| Compound | Case | Method | Remark | Result |
|---|---|---|---|---|
| gas-phase insertion MoHCp(CO)3 + SiH2 → Mo(SiH3)Cp(CO)3 | - | ωB97M-V//ωB97X-D3(BJ) | this method missed its lab check on activation energies; a lower saddle may exist; one step's saddle wasn't found in DFT | TS enthalpy at 298 K relative to separated reactants (singlet pathway, step 2 of 2) -57.1 kJ/mol |
| reaction TiCl<sub>4</sub>* → TiCl<sub>3</sub>* + Cl* on Al-terminated Al<sub>3</sub>Ti(110) precovered with 7.1 CH<sub>3</sub> per nm² | surface cell area 1.4 nm² | harmonic transition-state theory on RPBE//rev-vdW-DF2 | the layer has a lower arrangement that the search missed; the surface itself rearranges; the layer rearranges into a higher form than its reference, and a lower one may exist; the search may have missed a lower arrangement of the layer; the layer is metastable; getting through the layer probably has a higher barrier; only an estimate, as no saddle converged; may be too fast, as any rise to the separated fragments isn't counted | log10(reaction probability per collision from the gas) at 300 °C, site blocking by the layer ignored -28.6 |
| vapor-phase ligand metathesis of SiHI<sub>2</sub>CH<sub>3</sub> with Al(CH<sub>3</sub>)<sub>3</sub> giving SiI<sub>2</sub>(CH<sub>3</sub>)<sub>2</sub> and AlH(CH<sub>3</sub>)<sub>2</sub> | - | transition-state theory with Eckart tunneling on r2SCAN-D4//ωB97X-D3(BJ) | not checked against measurements | log10 k<sub>HPL</sub> at 100 °C (k in cm³/molecule/s) -26.4; log10 k<sub>HPL</sub> at 200 °C (k in cm³/molecule/s) -24.2; log10 k<sub>HPL</sub> at 300 °C (k in cm³/molecule/s) -22.7; log10 k<sub>HPL</sub> at 400 °C (k in cm³/molecule/s) -21.7 |
| vapor-phase ligand metathesis of SiHBr<sub>3</sub> with BH<sub>3</sub> giving SiH<sub>2</sub>Br<sub>2</sub> and BH<sub>2</sub>Br | - | PBE0-D3(BJ)//ωB97X-D3(BJ) | not checked against measurements | ΔH‡(298 K) relative to separated reactants on the singlet surface 25.0 kJ/mol |